hydroxylated wurtzite ZnO(0001) (5.6 bridging OH/nm²), bis(cyclopentadienyl)ruthenium adsorbed, 1.08 nm² cell | ωB97M-V//r2SCAN+rVV10 (remark: not checked against measurements; the polar slab has an unscreened field) | adsorption energy of the intact molecule, negative when bound: -0.82 eV
bare cubic TaN(100), distorted, reaction Si(nPr)(OMe)3 → C6H15O3Si* + H* (by C-H scission, with the H going to the surface's N; Si(nPr)(OMe)3 = trimethoxy(propyl)silane), 1.54 nm² cell | optB88-vdW//r2SCAN+rVV10 (remark: not checked against measurements; a structure isn't fully relaxed; its electronic state is in doubt; the ideal slab's distortion is peculiar to this cell) | reaction energy with the products still adsorbed, referenced to the separated reactants: -2.45 eV
clean (100) surface of copper, reaction Ru(EtCp)2 → C14H17Ru* + H* (by C-H scission; Ru(EtCp)2 = bis(ethylcyclopentadienyl)ruthenium) at a full inhibitor layer of aniline (bound by aniline → C6H6N* + ½ H2; 3.9 per nm²), less one molecule per cell,, 1.01 nm² cell, gas at 10 Pa | transition-state theory on r2SCAN+rVV10 (remark: not checked against measurements; the inhibitors move aside, over an unknown barrier; with estimated vibrations) | base-10 logarithm of the reverse rate coefficient in s⁻¹ at 250 °C: 5.3 | log10 of the reaction probability per surface collision at 250 °C: -10.0
amorphous Si3N4 with 4.3 NH2 and 4.3 NH per nm², tetrakis(dimethylamido)hafnium adsorbed on a full inhibitor layer of phenol (bound by phenol → C6H5O* + H*; 1.7 per nm²), 1.16 nm² cell, gas at 10 Pa | transition-state theory on rev-vdW-DF2//r2SCAN+rVV10 (remark: not checked against measurements; one patch of a glass that a learned potential made; the slab has a lower form; with estimated vibrations) | log10 of the equilibrium fractional coverage by the intact molecule at 250 °C, ignoring reactions: -6.6
amorphous MoO3 with 4.1 OH per nm² (a model of molybdenum's native oxide), reaction O-H* + Ru(EtCp)2 → O-Ru(EtCp)* + EtCpH (Ru(EtCp)2 = bis(ethylcyclopentadienyl)ruthenium) at a full inhibitor layer of pyridine (bound by pyridine → C5H4N* + H*; 2.0 per nm²), less one molecule per cell,, 1.46 nm² cell | optB88-vdW//r2SCAN+rVV10 (remark: not checked against measurements; one patch of a glass that a learned potential made) | ΔE_rxn (separated reactants → separated products): 0.86 eV
clean (0001) surface of ruthenium, Co(CO)3(NO) adsorbed, 1.01 nm² cell | transition-state theory on r2SCAN+rVV10 | activation energy of non-dissociative desorption at 250 °C (Arrhenius): 4.16 eV | log10 A (s⁻¹), molecular desorption, 250 °C: 20.1 | log10 of the first-order rate constant for molecular desorption in s⁻¹ at 150 °C: -29.6 | log10 of the first-order rate constant for molecular desorption in s⁻¹ at 250 °C: -20.0 | log10 of the first-order rate constant for molecular desorption in s⁻¹ at 350 °C: -13.6 | log10 of the first-order rate constant for molecular desorption in s⁻¹ at 450 °C: -9.0
amorphous HfO2 surface bearing 6.7 OH groups per nm², tetraisopropoxohafnium adsorbed on a full inhibitor layer of bis(dimethylamino)dimethylsilane (bound by SiMe2(NMe2)2 + H* → SiC4H12N* + C2H7N; 1.7 per nm²), less one molecule per cell,, 1.19 nm² cell | transition-state theory on ωB97M-V//r2SCAN+rVV10 (remark: not checked against measurements; crowded by its periodic images; one patch of a glass that a learned potential made; with estimated vibrations) | activation energy of non-dissociative desorption at 250 °C (Arrhenius): 1.88 eV | log10 of the first-order rate constant for molecular desorption in s⁻¹ at 150 °C: 1.4 | log10 of the first-order rate constant for molecular desorption in s⁻¹ at 250 °C: 5.7 | log10 of the first-order rate constant for molecular desorption in s⁻¹ at 350 °C: 8.6
clean (110) surface of tungsten, H2 adsorbed on a full inhibitor layer of 2,2,6,6-tetramethyl-3,5-heptanedione (enol) (bound by Hthd → C11H19O2* + ½ H2; 1.3 per nm²), 1.48 nm² cell | optB88-vdW//r2SCAN+rVV10 (remark: r2SCAN+rVV10 missed its lab check on layers' densities and losses) | adsorption energy of the intact molecule, negative when bound: -0.13 eV
amorphous WO3 with 4.1 OH per nm² (a model of tungsten's native oxide), carrying the product of Ru(PhEt)(Et-chd) → Ru(PhEt)* + Et-chd, reaction Ru(PhEt)* + H2 → RuH(PhEt)* + H* (with that H on an atom that held the fragment), 1.46 nm² cell | rev-vdW-DF2//r2SCAN+rVV10 (remark: not checked against measurements; its electronic state is in doubt; one patch of a glass that a learned potential made; the precursor's own reaction is doubtful) | reaction energy with the products still adsorbed, referenced to the separated reactants: -0.26 eV
amorphous SiO2 surface bearing 4.1 OH groups per nm², reaction O-[C3H9Si]* + Cu(dmap)2 → O-Cu(dmap)* + [C3H9Si]dmap (Cu(dmap)2 = bis(1-dimethylamino-2-propoxo)copper) at a full inhibitor layer of (dimethylamino)trimethylsilane (bound by SiMe3(NMe2) + H* → SiC3H9* + C2H7N; 2.8 per nm²), less one molecule per cell,, 1.45 nm² cell | optB88-vdW//r2SCAN+rVV10 (remark: not checked against measurements; an unconfirmed saddle; one patch of a glass that a learned potential made; the slab has a lower form) | saddle-point energy relative to the isolated reactants: 0.77 eV | energy barrier with respect to the adsorbed state: 2.20 eV
bare CoSi2(111), ending in a Si-Co-Si trilayer, tricarbonyl(trimethylenemethane)ruthenium adsorbed on a full inhibitor layer of aniline (bound by aniline → C6H6N* + H*; 3.6 per nm²), 1.10 nm² cell | transition-state theory on rev-vdW-DF2//r2SCAN+rVV10 (remark: not checked against measurements; with estimated vibrations) | log10 of the first-order rate constant for molecular desorption in s⁻¹ at 150 °C: 12.7
4H-SiC(0001) surface with each outermost Si atom capped by a single H, reaction Si-H* + MoF6 → Si-MoF5* + HF, 0.98 nm² cell | r2SCAN+rVV10 (remark: its electronic state is in doubt; on the hexagonally stacked one of this polytype's two terraces) | H–F separation at the saddle point for the bond that forms: 0.99 Å | Mo–Si separation at the saddle point for the bond that forms: 3.64 Å | Si–H separation at the saddle point for the bond that breaks: 2.28 Å | lower limit of the transition-state imaginary frequency: 32 cm⁻¹
bare Ta(110), reaction Hf(NMe2)4 → C8H23HfN4* + H* (by C-H scission; Hf(NMe2)4 = tetrakis(dimethylamido)hafnium), 1.23 nm² cell | r2SCAN+rVV10 | QTAIM charge of the reacting Ta atom at the transition state: 0.14 e | QTAIM charge of the reacting C atom at the transition state: 0.12 e | QTAIM charge of the reacting H atom at the transition state: -0.26 e
clean (110) surface of molybdenum, reaction [C4H9S]* + MoCp2H2 → H* + [C4H9S]MoH(C5H5)2 (MoCp2H2 = bis(cyclopentadienyl)dihydridomolybdenum) at a full inhibitor layer of butanethiol (bound by BuSH → C4H9S* + ½ H2; 5.9 per nm²), 1.54 nm² cell, gas at 10 Pa | transition-state theory on rev-vdW-DF2//r2SCAN+rVV10 (remark: not checked against measurements; a higher saddle may lie on the way; from a constrained structure, not a true saddle; the top may be a constrained point on the way into the layer; with estimated vibrations) | log10 of the rate constant from the adsorbed state in s⁻¹ at 250 °C: -35.6
bare TiN(100) surface, bis(ethylcyclopentadienyl)ruthenium adsorbed on a full inhibitor layer of butylsilane (bound by SiH3(nBu) → SiC4H11* + ½ H2; 5.6 per nm²), 1.78 nm² cell | r2SCAN+rVV10 (remark: not checked against measurements) | adsorption energy of the intact molecule, negative when bound: -0.49 eV
hydroxylated monoclinic ZrO2(-111), with 4.5 bridging OH per nm², carrying the product of O-H* + Mo(NMe2)4 → O-Mo(NMe2)3* + HNMe2, reaction Mo(NMe2)3* + H2 → MoH(NMe2)2* + HNMe2 (with further changes of bonds), 1.33 nm² cell | ωB97M-V//r2SCAN+rVV10 (remark: not checked against measurements; other bonds change too; the precursor's own reaction is doubtful) | ΔE_rxn (separated reactants → separated products): 0.88 eV
amorphous RuO2 film on Ru(0001) bearing 3.8 OH/nm² (model of the native oxide on Ru), reaction O-H* + Ru(chd)(CO)3 → O-Ru(CO)3(chd·H)* (Ru(chd)(CO)3 = tricarbonyl(1,3-cyclohexadiene)ruthenium), 1.57 nm² cell, gas at 10 Pa | transition-state theory on r2SCAN+rVV10 (remark: this method missed its lab check on sticking probabilities; a lower, reacted state exists; one patch of a glass that a learned potential made; other bonds change too; with estimated vibrations) | lg(A/s⁻¹) for the forward reaction of the adsorbed reactant, T = 250 °C: 11.7 | log10 of the rate constant from the adsorbed state in s⁻¹ at 250 °C: 0.6
native cobalt oxide, modelled as wurtzite CoO(0001) with 5.7 bridging OH/nm², reaction O-H* + Ru(tmm)(CO)3 → O-Ru(CO)3(tmm·H)* (Ru(tmm)(CO)3 = tricarbonyl(trimethylenemethane)ruthenium) at a full inhibitor layer of butylphosphonic acid (bound by BuPO3H2 → PC4H10O3* + H*; 2.8 per nm²), less one molecule per cell,, 1.40 nm² cell, gas at 10 Pa | transition-state theory on r2SCAN+rVV10 (remark: not checked against measurements; the product can fall back, so it assumes a further step that takes 1 s; the reference layer relaxed to a lower form; with estimated vibrations) | log10(net TOF / s⁻¹) at 150 °C, without competing reactions: -7.9 | log10(net TOF / s⁻¹) at 250 °C, without competing reactions: -8.2 | log10(net TOF / s⁻¹) at 350 °C, without competing reactions: -9.1
bare WC(0001), ending in W, reaction Hf(NEtMe)4 → C12H31HfN4* + H* (by C-H scission; Hf(NEtMe)4 = tetrakis(ethylmethylamido)hafnium), 0.88 nm² cell, gas at 10 Pa | transition-state theory on r2SCAN+rVV10 (remark: this method missed its lab check on sticking probabilities; a lower, reacted state exists; crowded by its periodic images) | Arrhenius activation energy at 250 °C, relative to the adsorbed state: 0.27 eV | lg(A/s⁻¹) for the forward reaction of the adsorbed reactant, T = 250 °C: 12.4 | log10 of the rate constant from the adsorbed state in s⁻¹ at 250 °C: 9.7 | base-10 logarithm of the reverse rate coefficient in s⁻¹ at 250 °C: 3.7 | log10 of the reaction probability per surface collision at 250 °C: 0.0
clean (0001) surface of cobalt, HfCl4 adsorbed on a full inhibitor layer of butylphosphonic acid (bound by BuPO3H2 → PC4H10O3* + ½ H2; 5.4 per nm²), less one molecule per cell,, 1.47 nm² cell | r2SCAN+rVV10 | smallest separation between an Hf atom of the molecule and an H atom of an inhibitor: 2.87 Å | height of the precursor Hf atom above the topmost heavy atom of the undisturbed layer: 1.3 Å | Bader net charge of the adsorbate: 0.01 e
amorphous Al2O3 surface bearing 7.2 OH groups per nm², reaction O-H* + MoO2(acac)2 → O-MoO2(acac)* + Hacac (MoO2(acac)2 = bis(acetylacetonato)dioxomolybdenum) at a full inhibitor layer of acetylacetone (enol) (bound by Hacac + OH* → C5H7O2* + H2O; 3.6 per nm²), less one molecule per cell,, 1.11 nm² cell | r2SCAN+rVV10 (remark: one patch of a glass that a learned potential made; the inhibitors move aside, over an unknown barrier; the slab has a lower form) | shorter reacting H-O distance at the transition state: 1.19 Å | d_long(H-O) of the reacting pairs at the TS: 1.24 Å | shortest of the 3 reacting Mo–O distances at the transition state: 1.88 Å | rTS(Mo–O), longest of 3 reacting contacts: 3.54 Å